- CuFeCoGe2 (P2/c), Au substituting for Cu, 1 in 6: HSE electronic density of states near the Fermi level (within about 0.4 eV) 0.291 states/eV per atom
- C15 NbCr2, point defect Pb_Cr, 1/16 substitution: r²SCAN electronic density of states near the Fermi level (within about 0.4 eV) 0.904 states/eV per atom